{"compound": "hydroxylated α-cristobalite SiO2(101) (single silanols, 4.9 OH/nm²)", "system": "band of the O-H stretch of OH bonded to Si (the higher in wavenumber of 2 such; one mode per cell) at the reacting site after the step Y-O-H* + HfCl4 → Y-O-HfCl3* + HCl (earlier: YCp3 binds at O-H and loses Cp as CpH, then H2O replaces the grafted group's Cp with OH, releasing CpH (twice)), computational cell 1.6 nm² in area", "method": "DFT (PBEsol)", "remark": "another conformer than in r2SCAN+rVV10; one OH had gained or lost an atom beforehand, which the equation doesn't show; the product may have lower forms", "average length of the bonds undergoing the stretching vibration [Å]": 0.970}
{"compound": "β-Si3N4(0001) with 6.0 NH2 and 6.0 NH per nm²", "system": "band of the N-C stretch of CH3 bonded to N (mixed with the C-C stretch of CH3 bonded to C; the 3rd highest in wavenumber of 3 such; 2 modes per cell) at the reacting site after the step N-H* + Hf(NEtMe)4 → N-Hf(NEtMe)3* + HNEtMe, 1.5 nm² cell", "method": "DFT (PBEsol)", "remark": "the product may have lower forms", "average length of the bonds undergoing the stretching vibration [Å]": 1.452}